We ran r²SCAN+rVV10 on Nb(110) on NaF(001) (rock salt structure) and found that its spacing is 2.62 Å. When W(110) on ZnO(11−20) is calculated with r²SCAN+rVV10, the spacing is 1.74 Å. When Cu3Au(111) on polar orthorhombic hafnia-structured ZrO2(100) is calculated with r²SCAN+rVV10, the spacing is 2.15 Å. When Cu(111) on Li3PO4(110) is calculated with r²SCAN+rVV10, the spacing is 2.26 Å. When Ir(001) on La2SiO5(−101) is calculated with r²SCAN+rVV10, the spacing is 1.63 Å. We ran r²SCAN+rVV10 on Ru(0001) on LaAlO3(11−20) and found that its spacing is 1.89 Å. When Co(0001) on TiO2-terminated SrTiO3(001) is calculated with r²SCAN+rVV10, the spacing is 1.86 Å. We ran r²SCAN+rVV10 on Pd(001) on Sr2TiO4(001) and found that its spacing is 2.38 Å. We ran r²SCAN+rVV10 on Cu(001) on Cu2O(111) and found that its spacing is 1.75 Å. When NiAl(110) on TiO2-ended SrTiO3(001) (cubic perovskite structure) is calculated with r²SCAN+rVV10, the spacing is 2.05 Å. We ran r²SCAN+rVV10 on Na(110) on TiO2-terminated BaTiO3(001) and found that its spacing is 1.82 Å. When Pd(111) on Na2O(111) is calculated with r²SCAN+rVV10, the spacing is 2.60 Å. When Re(0001) on Sc2O3(110) is calculated with r²SCAN+rVV10, the spacing is 1.89 Å. We ran r²SCAN+rVV10 on Pd(001) on Ga2O3(100) (β-gallia structure) and found that its spacing is 2.26 Å. When Rh(111) on Ca-terminated CaSnO3(010) is calculated with r²SCAN+rVV10, the spacing is 2.32 Å. We ran r²SCAN+rVV10 on AgMg(110) on SrO(110) and found that its spacing is 2.67 Å. When Ir(111) on BaF2(110) is calculated with r²SCAN+rVV10, the spacing is 2.18 Å. We ran r²SCAN+rVV10 on Pb(111) on Nb2O5(111) and found that its spacing is 2.41 Å. We ran r²SCAN+rVV10 on Cu(001) on YTaO4(−111) and found that its spacing is 1.66 Å. When Cr(110) on baddeleyite-structured ZrO2(−111) is calculated with r²SCAN+rVV10, the spacing is 1.33 Å. We ran r²SCAN+rVV10 on TiAl(101) on ZrO2(100) (polar orthorhombic hafnia structure) and found that its spacing is 1.37 Å. We ran r²SCAN+rVV10 on Au(111) on Y2Si2O7(110) and found that its spacing is 2.42 Å. We ran r²SCAN+rVV10 on Cu3Au(111) on CaMoO4(001) (scheelite structure) and found that its spacing is 2.33 Å. We ran r²SCAN+rVV10 on CuAu(101) on tetragonal zirconia-structured HfO2(101) and found that its spacing is 1.99 Å. We ran r²SCAN+rVV10 on Cd(0001) on PbF2(111) and found that its spacing is 2.63 Å. When CuZn(110) on ThO2(111) (fluorite structure) is calculated with r²SCAN+rVV10, the spacing is 2.38 Å. We ran r²SCAN+rVV10 on Al(111) on Al2O3(100) (β-gallia structure) and found that its spacing is 2.84 Å. When W(110) on CaO(001) (rock salt structure) is calculated with r²SCAN+rVV10, the spacing is 2.46 Å. When Cd(0001) on SrMoO4(001) is calculated with r²SCAN+rVV10, the spacing is 2.73 Å. When Mo(110) on KCl(001) (rock salt structure) is calculated with r²SCAN+rVV10, the spacing is 2.91 Å. When Cr(110) on LaAlO3(10−14) is calculated with r²SCAN+rVV10, the spacing is 1.48 Å. When Ru(0001) on B2O3(01−11) is calculated with r²SCAN+rVV10, the spacing is 2.05 Å.